| Compound | System | Functional | ∫(ρ↑ − ρ↓) dV over the atom's Voronoi cell [electrons] |
|---|---|---|---|
| m-hafnium oxide | La-Nb pair (La_Hf–Nb_Hf), charge +1, spin 1/2, about C1 symmetry, nucleus: Hf with 7 O at 2.02 to 2.50 Å, 2.5 Å from the atom with the most spin | PBEsol on HSE06 geometries | -0.009 |